Computed values

Compound	Space group	Functional	Magnetic moment [μB/atom]
Ra6YAc(BO3)6	R-3	PBE0	0.00